## bare RuAl(110) surface, Cl atom (bonded to P, and to Ru of the surface) of intact adsorbed PCl3, θ = 1.00 nm⁻²
RPBE ΔSCF on r2SCAN+rVV10 geometries results
remark: its lab check passed, but had no case like this; at best metastable, as a reacted form is lower
EB(Cl 2p3/2) (EF = 0, calibrated to one experimental line): 198.81 eV

## pristine (0001) facet of α-phase Al2O3, Cl atom (bonded to Al of the surface) of reacted NbCl5 (split into Cl4Nb (on Al and O) and Cl (on Al)), θ = 0.73 nm⁻²
HSE06 ΔSCF on r2SCAN+rVV10 geometries results
remark: its lab check passed, but had no case like this; other products may be lower
Cl 2p3/2 core-electron binding energy (CEBE) from the adsorbate-free substrate's vacuum level on a scale anchored to one measured line: 202.93 eV

## α-cristobalite SiO2(101) surface with 4.9 single silanol groups per nm², Cl atom (in Cl4H2NSi2; bonded to Si; Cl-Si 2.03 Å; one of 3 alike) of the adsorbed product of the step O-Si(SiCl3)Cl2* + NH3 → O-Si(SiCl3)Cl(NH2)* + HCl (earlier: Si2Cl6 binds at O-H and loses Cl as HCl; SiCl3 = trichlorosilyl), θ = 0.61 nm⁻²
r2SCAN ΔSCF on r2SCAN+rVV10 geometries results
remark: its lab check passed, but had no case like this; the product may have lower forms
Cl 2p3/2 core-electron binding energy (CEBE) from the adsorbate-free substrate's vacuum level on a scale anchored to one measured line: 206.13 eV

## clean (100) surface of germanium with p(2×2) ordering of buckled dimers, Cl atom (in Cl3Hf; bonded to Hf, and to Ge of the surface) of the adsorbed product of the step HfCl4 → HfCl3* + Cl*, θ = 0.78 nm⁻²
r2SCAN ΔSCF on r2SCAN+rVV10 geometries results
remark: its lab check passed, but had no case like this; the product may have lower forms
Cl 2p3/2 core-electron binding energy (CEBE) from the adsorbate-free substrate's vacuum level on a scale anchored to one measured line: 204.19 eV

## non-crystalline HfO2 carrying 6.7 OH per nm² of surface, Cl atom (bonded to Zr) of intact adsorbed ZrCl4, θ = 0.84 nm⁻²
r2SCAN ΔSCF on r2SCAN+rVV10 geometries results
remark: its lab check passed, but had no case like this; one small patch, and a learned potential made the glass; a bond of the surface opens
Cl 2p3/2 core-electron binding energy (CEBE) from the adsorbate-free substrate's vacuum level on a scale anchored to one measured line: 202.94 eV

## beta-Si3N4 (0001) (clean surface), Cl atom (bonded to Hf, and to Si of the surface; one of 3 alike) of intact adsorbed HfCl4, θ = 0.67 nm⁻²
r2SCAN ΔSCF on r2SCAN+rVV10 geometries results
remark: its lab check passed, but had no case like this; the surface is metastable, as it has a lower form; partly dissociated, with a bond stretched by over 18%
Cl 2p3/2 core-electron binding energy (CEBE) from the adsorbate-free substrate's vacuum level on a scale anchored to one measured line: 205.33 eV

## bare NiAl(110) surface, Cl atom (in Cl3Ge; bonded to Ge, and to Al of the surface; one of 2 alike) of reacted GeCl4 (split into Cl3Ge (on Al and Ni) and Cl (on Al and Ni)), θ = 1.08 nm⁻²
RPBE ΔSCF on r2SCAN+rVV10 geometries results
remark: its lab check passed, but had no case like this; other products may be lower
EB(Cl 2p3/2) (EF = 0, calibrated to one experimental line): 198.70 eV

## pristine W(110), Cl atom (in ClMo; bonded to Mo, and to 2 W of the surface) of the adsorbed product of the step MoCl3* → MoCl2* + Cl* (earlier: MoCl5 dissociates at its bond to Cl, then the fragment gives Cl to the face), θ = 0.88 nm⁻²
PBEsol ΔSCF on r2SCAN+rVV10 geometries results
remark: its lab check passed, but had no case like this; one Cl had left the Mo atom beforehand, which the equation doesn't show; the product may have lower forms
EB(Cl 2p3/2) (EF = 0, calibrated to one experimental line): 198.90 eV

## bare Rh(111), Cl atom (bonded to 3 Rh of the surface) of reacted BCl3 (split into BCl2 (on Rh) and Cl (on Rh)), coverage 1.01 per nm²
PBEsol ΔSCF on r2SCAN+rVV10 geometries results
remark: its lab check passed, but had no case like this; other products may be lower
EB(Cl 2p3/2) (EF = 0, calibrated to one experimental line): 198.77 eV

## bare TiN(100) surface, Cl atom (in Cl2HSi; bonded to Si, and to Ti of the surface; one of 2 alike) of reacted SiHCl3 (split into Cl2HSi (on Ti) and Cl (on Ti)), θ = 0.86 nm⁻²
PBEsol ΔSCF on r2SCAN+rVV10 geometries results
remark: its lab check passed, but had no case like this; other products may be lower
EB(Cl 2p3/2) (EF = 0, calibrated to one experimental line): 199.72 eV

## surface-hydroxylated m-ZrO2(001) (7.5 OH_br/nm²), Cl atom (in Cl3Hf; bonded to Hf, and to Zr of the surface; accepting an H bond from O) of the adsorbed product of the step O-H* + HfCl4 → O-HfCl3* + HCl, θ = 0.93 nm⁻²
r2SCAN ΔSCF on r2SCAN+rVV10 geometries results
remark: its lab check passed, but had no case like this; the product may have lower forms
Cl 2p3/2 core-electron binding energy (CEBE) from the adsorbate-free substrate's vacuum level on a scale anchored to one measured line: 204.01 eV

## clean (100) surface of silicon with p(2×2) ordering of buckled dimers, Cl atom (bonded to Si of the surface; one of 2 alike) of reacted ZrCl4 (split into Cl2Zr (on Si) and 2 × Cl (on Si)), θ = 0.85 nm⁻²
PBEsol ΔSCF on r2SCAN+rVV10 geometries results
remark: its lab check passed, but had no case like this; other products may be lower
Cl 2p3/2 core-electron binding energy (CEBE) from the adsorbate-free substrate's vacuum level on a scale anchored to one measured line: 203.85 eV

## bare Pnma-NiSi(010) (shortest cell edge along b), Cl atom (bonded to Si of the surface; Cl-surface Si 2.12 Å) of reacted GeCl4 (split into Cl3Ge (on Ni and Si) and Cl (on Si)), θ = 0.89 nm⁻²
r2SCAN ΔSCF on r2SCAN+rVV10 geometries results
remark: its lab check passed, but had no case like this; the thin slab distorts; the surface is metastable, as it has a lower form; other products may be lower
EB(Cl 2p3/2) (EF = 0, calibrated to one experimental line): 198.64 eV

## pristine Ru(0001), Cl atom (in Cl2Si; bonded to Si) of reacted Si2Cl6 (split into ClSi (on Ru), 3 × Cl (on Ru) and Cl2Si (on Ru)), θ = 0.99 nm⁻²
RPBE ΔSCF on r2SCAN+rVV10 geometries results
remark: its lab check passed, but had no case like this; other products may be lower
EB(Cl 2p3/2) (EF = 0, calibrated to one experimental line): 199.05 eV

## pristine Cu(111), Cl atom (bonded to 3 Cu of the surface; one of 3 alike) of reacted SnCl4 (split into Cl2Sn (on Cu) and 2 × Cl (on Cu)), θ = 1.14 nm⁻²
RPBE ΔSCF on r2SCAN+rVV10 geometries results
remark: its lab check passed, but had no case like this; other products may be lower
EB(Cl 2p3/2) (EF = 0, calibrated to one experimental line): 198.36 eV

## OH/H-terminated Si0.5Ge0.5(100) (OH on Si and H on Ge of each dimer, alternating sides along the row), Cl atom (in Cl2HMoO2; bonded to Mo; accepting an H bond from O; one of 2 alike) of reacted MoO2Cl2 (split into Cl2MoO (on Ge and H) and O (on Ge and Si)), θ = 0.82 nm⁻²
PBEsol ΔSCF on r2SCAN+rVV10 geometries results
remark: its lab check passed, but had no case like this; one random arrangement of the alloy; other products may be lower
Cl 2p3/2 core-electron binding energy (CEBE) from the adsorbate-free substrate's vacuum level on a scale anchored to one measured line: 202.58 eV

## hydroxylated wurtzite ZnO(0001) with a bridging OH density of 5.6 × 10¹⁴ cm⁻², Cl atom (in ClH2Si; bonded to Si) of the adsorbed product of the step O-H* + SiH2Cl2 → O-SiH2Cl* + HCl, θ = 0.92 nm⁻²
PBEsol ΔSCF on r2SCAN+rVV10 geometries results
remark: its lab check passed, but had no case like this; the slab has an unscreened polarization field; the slab's own field lowers the top's lines by roughly 0.2 eV against the substrate's; the product may have lower forms
Cl 2p3/2 core-electron binding energy (CEBE) from the adsorbate-free substrate's vacuum level on a scale anchored to one measured line: 203.46 eV

## pristine Ir(111), Cl atom (in Cl3OW; bonded to W, and to Ir of the surface; Cl-W 2.37 Å, Cl-surface Ir 2.45 Å) of reacted WOCl4 (split into Cl3OW (on Ir) and Cl (on Ir)), θ = 0.98 nm⁻²
RPBE ΔSCF on r2SCAN+rVV10 geometries results
remark: its lab check passed, but had no case like this; other products may be lower
EB(Cl 2p3/2) (EF = 0, calibrated to one experimental line): 198.90 eV

## bare GaAs(110) surface, Cl atom (bonded to Hf, and to Ga of the surface; one of 2 alike) of intact adsorbed HfCl4, θ = 0.74 nm⁻²
PBEsol ΔSCF on r2SCAN+rVV10 geometries results
remark: its lab check passed, but had no case like this
Cl 2p3/2 core-electron binding energy (CEBE) from the adsorbate-free substrate's vacuum level on a scale anchored to one measured line: 203.97 eV

## (110) surface of molybdenum with a 2×1 superstructure of oxygen in threefold hollows at half-monolayer coverage, Cl atom (bonded to Ta; Cl-Ta 2.30 Å) of intact adsorbed TaCl5, θ = 0.89 nm⁻²
PBEsol ΔSCF on r2SCAN+rVV10 geometries results
remark: its lab check passed, but had no case like this; at best metastable, as a reacted form is lower; a charge-transfer final state, so the main line may lie higher
EB(Cl 2p3/2) (EF = 0, calibrated to one experimental line): 198.73 eV

## bare, unpassivated (001) surface of the C54 polymorph of TiSi2, Cl atom (bonded to Mo, and to Ti of the surface; one of 2 alike) of intact adsorbed MoO2Cl2, θ = 0.64 nm⁻²
RPBE ΔSCF on r2SCAN+rVV10 geometries results
remark: its lab check passed, but had no case like this; the thin slab distorts; the surface is metastable, as it has a lower form; partly dissociated, with a bond stretched by over 18%; at best metastable, as a reacted form is lower
EB(Cl 2p3/2) (EF = 0, calibrated to one experimental line): 198.62 eV

## metal-insulator-metal stack (amorphous Al2O3, W(110) electrodes, O excess of 6.2 atoms/nm²), added Cl atom (bonded to 2 W at 2.38 to 2.41 Å and 1 Al at 2.55 Å; 1.8 Å into the amorphous Al2O3 from the electrode's outer plane) at Cl on O's site (1.8 Å into the amorphous Al2O3 from the electrode's outer plane) in a stack
LAK ΔSCF on r2SCAN geometries results
remark: atoms' shifts narrowly missed their lab check; one small model of the interface; the stack has a lower, rebuilt form; includes a wider rearrangement of the stack; atoms move off their sites; the oxide's binding energies are probably too high
EB(Cl 2p3/2) relative to EF, calibrated to one measured peak: 199.67 eV

## gaseous silicon tetrachloride (SiCl4), Cl atom (bonded to Si; one of 4 alike), free molecule
HSE06 ΔSCF on r2SCAN+rVV10 geometries results
Cl 2p3/2 XPS binding energy on the vacuum scale with single-line experimental calibration: 206.72 eV
Cl 2p3/2 BE shift (reference: Cl attached to H in HCl vapor): -0.67 eV

## non-crystalline InGaZnO4 carrying 6.9 OH per nm² of surface, Cl atom (bonded to Si; accepting 2 H bonds from O; one of 2 alike) of intact adsorbed Si2Cl6, θ = 0.86 nm⁻²
HSE06 ΔSCF on r2SCAN+rVV10 geometries results
remark: its lab check passed, but had no case like this; one small patch, and a learned potential made the glass; the surface is metastable, as it has a lower form; at best metastable, as a reacted form is lower; a bond of the surface opens
Cl 2p3/2 core-electron binding energy (CEBE) from the adsorbate-free substrate's vacuum level on a scale anchored to one measured line: 203.41 eV